Compound, Symmetry, Case, Functional, Result
Y2SH4, R-3m, -, LDA, elastic stiffness constant C13 37.74 GPa; elastic stiffness constant C33 196.4 GPa; elastic stiffness constant C44 53.76 GPa; isotropic Poisson ratio (VRH) 0.217; longitudinal wave speed cL in a polycrystal 6.512 km s⁻¹; aggregate shear-wave velocity VS 3.913 km s⁻¹
ZrAgIn, Cmcm, -, SG4, density of electronic states g(E) within roughly 0.4 eV on either side of the Fermi level 0.664 states/eV per atom
Y6Zn3AlGa2, Immm, uniaxial strain ε = +1.2% along [001], PET-OMat-S (machine-learned potential), cell volume per atom 23.1 Å3/atom
TlInZnSiTe4, I222, -, HSE06, theoretical energy band gap 0.58 eV
CaPt2Sn, P4/mmm, -, HSE06, theoretical energy band gap 0.00 eV
Cs2GeCl2I2, I4/mmm, -, r2SCAN, directionally averaged hole effective mass (harmonic mean) 0.383 mₑ
PbSi4C5, I-4, -, r2SCAN, lowest Γ-point phonon frequency excluding acoustic modes (imaginary reported as negative) 190.1 cm⁻¹; mean κ_lat (T = 300 K) 108.3 W/(m K); lattice thermal conductivity perpendicular to the c axis at 300 K 108.1 W/(m K); κL along the c axis at 300 K 108.8 W/(m K); mean κ_lat of the monoisotopic crystal at T = 300 K 113.8 W/(m K)
Al4N2PAs, Pmm2, -, LDA, density of electronic states g(E) within roughly 0.2 eV on either side of the Fermi level 0.123 states/eV per atom
Ti2ZnN MAX phase, -, uniaxial strain ε = +2.4% along [1-100], PBEsol, density of electronic states g(E) within roughly 0.2 eV on either side of the Fermi level 0.498 states/eV per atom; E(ε) − E(0) 6.051 meV atom⁻¹; uniaxial stress σ (positive in tension) 6.410 GPa
BaMg2Zn, R3m, -, MACE-MPA-0 (machine-learned potential), bulk modulus 24 GPa
Sc2InYN4, P4mm, -, PET-OMAD-S+D3(BJ) (machine-learned potential), cell volume per atom 12.1 Å3/atom
In5GaSe3S3, P3m1, ε_biax = +0.75% in the (0001) plane, r2SCAN+D3(BJ), lattice parameter a 3.929 Å; c-axis lattice parameter 24.55 Å; calculated density 4.943 g/cm^3; average nearest-neighbour interatomic distance 2.560 Å; shortest In–neighbor distance in the first coordination shell 2.534 Å; largest In–ligand distance in the first coordination shell 2.793 Å